Simulation summary

ordered AgGa<sub>0.5</sub>Al<sub>0.5</sub>Se<sub>2</sub> (I-4, no. 82), (101) surface plane, terminated by Ag over Se, Ag, Se and Al, from the bulk band edges; r2SCAN+rVV10; VBM depth below vacuum 5.7 eV
ordered Mg<sub>0.5</sub>Zn<sub>0.5</sub>Se (Pmc2<sub>1</sub>, no. 26), (010) surface plane, terminated by ZnSe over MgSe, from the bulk band edges; hybrid DFT (HSE06); VBM depth below vacuum 6.9 eV
Ir3Si7 (Im-3m), (211) surface, ending in 2 Si over Ir3Si3, from the bulk band edges; hybrid DFT (HSE06); VBM depth below vacuum 4.6 eV
BaMgH4 (Cmcm), (001) surface, ending in half a plane of H over BaMgH, from the bulk band edges; hybrid DFT (HSE06); VBM depth below vacuum 4.9 eV
Ba3SrS4 (P4/mmm), (001) surface, ending in SrS over BaS, from the bulk band edges; r2SCAN+rVV10; VBM depth below vacuum 5.1 eV
ordered CdTe<sub>0.75</sub>S<sub>0.25</sub> (Pmm2, no. 25), (001) surface plane, terminated by half a plane of Cd over TeS, from the bulk band edges; hybrid DFT (HSE06); VBM depth below vacuum 5.5 eV
ullmannite-type BiIrS, (100) surface plane, terminated by BiS over Ir, from the bulk band edges; DFT (r2SCAN); VBM depth below vacuum 5.0 eV
Ba<sub>2</sub>BiCa<sub>2</sub>SSb (I4mm, no. 107), (112) surface plane, terminated by half a plane of Ca over Ba and Bi, from the bulk band edges; r2SCAN+rVV10; VBM depth below vacuum 2.8 eV
tetragonal BaO<sub>2</sub>, (001) surface plane, terminated by O over Ba, from the bulk band edges; hybrid DFT (HSE06); VBM depth below vacuum 5.4 eV
InIr<sub>2</sub>Nb<sub>2</sub>Sb (I-42d, no. 122), (001) surface plane, terminated by Nb<sub>2</sub>InSb over 2 Ir, from the bulk band edges; hybrid DFT (HSE06); VBM depth below vacuum 4.6 eV
CaFe<sub>2</sub>O<sub>14</sub>P<sub>4</sub> (P-1, no. 2), (112) surface plane, terminated by O over O and O, from the bulk band edges; hybrid DFT (HSE06); VBM depth below vacuum 10.0 eV
Ag<sub>2</sub>GeHgS<sub>4</sub> (I-42m, no. 121), (112) surface plane, terminated by 3 S over Ag<sub>2</sub>HgGe, from the bulk band edges; hybrid DFT (HSE06); VBM depth below vacuum 6.5 eV
spinel Ga<sub>2</sub>MgO<sub>4</sub>, (110) surface plane, terminated by half a plane of O over half a plane of Ga, half a plane of O and MgGaO<sub>2</sub>, from the bulk band edges; hybrid DFT (HSE06); VBM depth below vacuum 8.3 eV
MgCdZn2Te4 (I-42m), (102) surface, ending in MgCdZn2Te4 over MgCdZn2Te4, from the bulk band edges; hybrid DFT (HSE06); VBM depth below vacuum 5.8 eV
orthorhombic H<sub>2</sub>NNa, (001) surface plane, terminated by Na over 2 H, from the bulk band edges; hybrid DFT (HSE06); VBM depth below vacuum 5.8 eV
half-Heusler RhSnTa, (331) surface plane, terminated by half a plane of Ta over Sn, from the bulk band edges; DFT (r2SCAN); VBM depth below vacuum 4.7 eV
Ag2CdSiTe4 (I-42m), (001) surface, ending in half a plane of Ag over 2 Te, from the bulk band edges; hybrid DFT (HSE06); VBM depth below vacuum 5.0 eV
KOH (P21/c), (001) surface, ending in H over O, from the bulk band edges; hybrid DFT (HSE06); VBM depth below vacuum 5.4 eV
AuGeP (C2, no. 5), (100) surface plane, terminated by P over Ge, from the bulk band edges; DFT (r2SCAN); VBM depth below vacuum 5.1 eV
AuF<sub>6</sub>Ru (R-3, no. 148), (11-20) surface plane, terminated by F over F, F and AuRu, from the bulk band edges; DFT (r2SCAN); VBM depth below vacuum 8.0 eV
FeO<sub>4</sub>Sb (Cmmm, no. 65), (131) surface plane, terminated by O over O and FeSb, from the bulk band edges; hybrid DFT (HSE06); VBM depth below vacuum 7.8 eV
Bi<sub>2</sub>Se<sub>3</sub> (P2<sub>1</sub>/m, no. 11), (100) surface plane, terminated by Se over BiSe, from the bulk band edges; r2SCAN+rVV10; VBM depth below vacuum 5.6 eV
CdN<sub>2</sub>Si (I-42d, no. 122), (110) surface plane, terminated by N over CdSi, from the bulk band edges; DFT (r2SCAN); VBM depth below vacuum 5.9 eV
ordered Mg<sub>0.25</sub>Cd<sub>0.25</sub>Zn<sub>0.5</sub>Se (I-42m, no. 121), (110) surface plane, terminated by Zn<sub>2</sub>Se<sub>2</sub> over MgCdSe<sub>2</sub>, from the bulk band edges; r2SCAN+rVV10; VBM depth below vacuum 6.3 eV